DFT results

Q: What does DFT (r2SCAN) give for Ag6Au5Ga [No. 71]?
A: The ε″ (interband, 0.5 eV) is 88, the ε″ (interband, 0.75 eV) is 30, the ε″ (interband, 1 eV) is 18, the ε″ (interband, 1.25 eV) is 12, the ε″ (interband, 1.5 eV) is 9.2 and the ε″ (interband, 2 eV) is 6.0.

Task: estimate the DFT (r2SCAN) result for YHf3Ru4 [No. 166].
Answer: ε″ (interband, 3 eV) 15 and ε″ (interband, 5 eV) 13

Task: estimate the DFT (r2SCAN) result for Sr3Au4In2 [C2/m].
Answer: ε″ (interband, 0.5 eV) 75, ε″ (interband, 0.75 eV) 42, ε″ (interband, 1 eV) 30, ε″ (interband, 1.25 eV) 20, ε″ (interband, 1.5 eV) 16 and ε″ (interband, 2 eV) 14

Q: What does DFT (r2SCAN) give for BaSn5 [No. 71]?
A: The ε″ (interband, 0.5 eV) is 102, the ε″ (interband, 0.75 eV) is 55, the ε″ (interband, 1 eV) is 41, the ε″ (interband, 1.25 eV) is 36, the ε″ (interband, 1.5 eV) is 30 and the ε″ (interband, 2 eV) is 20.

Q: What does DFT (r2SCAN) give for MnNi3Ga2 [No. 123]?
A: The ε″ (interband, 3 eV) is 9.9 and the ε″ (interband, 5 eV) is 8.7.

Task: estimate the DFT (r2SCAN) result for Mg2Pd8Sb [C2/m].
Answer: ε″ (interband, 3 eV) 9.8 and ε″ (interband, 5 eV) 5.7

Task: estimate the DFT (r2SCAN) result for Ba2Pt6AlGe [No. 12].
Answer: ε″ (interband, 3 eV) 13 and ε″ (interband, 5 eV) 5.1

Task: estimate the DFT (r2SCAN) result for MgPd5Au6 [No. 65].
Answer: ε″ (interband, 3 eV) 11 and ε″ (interband, 5 eV) 5.0

Q: What does DFT (r2SCAN) give for Mn2ZrAl [No. 225]?
A: The ε″ (interband, 3 eV) is 11 and the ε″ (interband, 5 eV) is 8.4.

Q: What does DFT (r2SCAN) give for Y4Ni2SnGe4 [No. 12]?
A: The ε″ (interband, 3 eV) is 15 and the ε″ (interband, 5 eV) is 8.5.

Q: What does DFT (r2SCAN) give for Mg7Pd2Ag [P3m1]?
A: The ε″ (interband, 3 eV) is 5.6 and the ε″ (interband, 5 eV) is 1.9.

Task: estimate the DFT (r2SCAN) result for RhInGa [No. 62].
Answer: ε″ (interband, 3 eV) 14 and ε″ (interband, 5 eV) 11

Q: What does DFT (r2SCAN) give for pyrochlore Pb2Sb2O7?
A: The ε″ (interband, 0.5 eV) is 0.84, the ε″ (interband, 0.75 eV) is 1.5, the ε″ (interband, 1 eV) is 1.8, the ε″ (interband, 1.25 eV) is 0.23, the ε″ (interband, 1.5 eV) is 0.14 and the ε″ (interband, 2 eV) is 0.08.

Task: estimate the DFT (r2SCAN) result for YbRu3B2 [P6/mmm].
Answer: ε″ (interband, 3 eV) 12 and ε″ (interband, 5 eV) 7.8

Q: What does DFT (r2SCAN) give for Ba2Au4Ga3Sb [No. 115]?
A: The ε″ (interband, 0.5 eV) is 77, the ε″ (interband, 0.75 eV) is 45, the ε″ (interband, 1 eV) is 37, the ε″ (interband, 1.25 eV) is 27, the ε″ (interband, 1.5 eV) is 25 and the ε″ (interband, 2 eV) is 20.

Q: What does DFT (r2SCAN) give for AuZn5 [No. 8]?
A: The ε″ (interband, 3 eV) is 15 and the ε″ (interband, 5 eV) is 2.6.

Q: What does DFT (r2SCAN) give for Ca3RhCu [No. 59]?
A: The ε″ (interband, 0.5 eV) is 43, the ε″ (interband, 0.75 eV) is 31, the ε″ (interband, 1 eV) is 25, the ε″ (interband, 1.25 eV) is 19, the ε″ (interband, 1.5 eV) is 16 and the ε″ (interband, 2 eV) is 13.

Q: What does DFT (r2SCAN) give for CaLa2Ru [No. 12]?
A: The ε″ (interband, 3 eV) is 11 and the ε″ (interband, 5 eV) is 5.2.

Task: estimate the DFT (r2SCAN) result for RuRh2PtGa4 [No. 166].
Answer: ε″ (interband, 3 eV) 12 and ε″ (interband, 5 eV) 6.3

Q: What does r²SCAN+rVV10 give for Ba2Pd2Sb [C2/c]?
A: The ε″ (interband, 0.5 eV) is 36, the ε″ (interband, 0.75 eV) is 17, the ε″ (interband, 1 eV) is 12, the ε″ (interband, 1.25 eV) is 15, the ε″ (interband, 1.5 eV) is 15 and the ε″ (interband, 2 eV) is 13.

Task: estimate the DFT (r2SCAN) result for ScPt2In2 [No. 59].
Answer: ε″ (interband, 3 eV) 9.6 and ε″ (interband, 5 eV) 7.3

Task: estimate the DFT (r2SCAN) result for Ca2Rh3PdSb4 [No. 115].
Answer: ε″ (interband, 3 eV) 6.4 and ε″ (interband, 5 eV) 7.1

Q: What does DFT (r2SCAN) give for Mg8Ir2Sn [No. 71]?
A: The ε″ (interband, 0.5 eV) is 91, the ε″ (interband, 0.75 eV) is 61, the ε″ (interband, 1 eV) is 41, the ε″ (interband, 1.25 eV) is 29, the ε″ (interband, 1.5 eV) is 23 and the ε″ (interband, 2 eV) is 16.

Task: estimate the r²SCAN+rVV10 result for CaC [C2/m].
Answer: ε″ (interband, 0.5 eV) 16, ε″ (interband, 0.75 eV) 18, ε″ (interband, 1 eV) 9.2, ε″ (interband, 1.25 eV) 4.1, ε″ (interband, 1.5 eV) 3.7 and ε″ (interband, 2 eV) 3.7

Q: What does r²SCAN+rVV10 give for La4BiSbTe2 [No. 10]?
A: The ε″ (interband, 3 eV) is 8.9 and the ε″ (interband, 5 eV) is 9.7.

Task: estimate the r²SCAN+rVV10 result for Ca2LaIr [No. 63].
Answer: ε″ (interband, 0.5 eV) 56, ε″ (interband, 0.75 eV) 37, ε″ (interband, 1 eV) 35, ε″ (interband, 1.25 eV) 24, ε″ (interband, 1.5 eV) 18 and ε″ (interband, 2 eV) 13

Q: What does DFT (r2SCAN) give for Ba5Mg4Ag4 [No. 87]?
A: The ε″ (interband, 3 eV) is 6.5 and the ε″ (interband, 5 eV) is 2.9.

Task: estimate the DFT (r2SCAN) result for V2Au3 [No. 129].
Answer: ε″ (interband, 3 eV) 16 and ε″ (interband, 5 eV) 11

Task: estimate the DFT (r2SCAN) result for Fe3Al2Ge [No. 194].
Answer: ε″ (interband, 3 eV) 18 and ε″ (interband, 5 eV) 15

Task: estimate the DFT (r2SCAN) result for Y2MgGeC [P4/mmm].
Answer: ε″ (interband, 3 eV) 13 and ε″ (interband, 5 eV) 6.9

Q: What does DFT (r2SCAN) give for V3Mo3Al2 [No. 155]?
A: The ε″ (interband, 0.5 eV) is 94, the ε″ (interband, 0.75 eV) is 66, the ε″ (interband, 1 eV) is 54, the ε″ (interband, 1.25 eV) is 42, the ε″ (interband, 1.5 eV) is 36 and the ε″ (interband, 2 eV) is 31.

Task: estimate the DFT (r2SCAN) result for Hf2TaAl [P4/mmm].
Answer: ε″ (interband, 0.5 eV) 50, ε″ (interband, 0.75 eV) 43, ε″ (interband, 1 eV) 42, ε″ (interband, 1.25 eV) 34, ε″ (interband, 1.5 eV) 31 and ε″ (interband, 2 eV) 21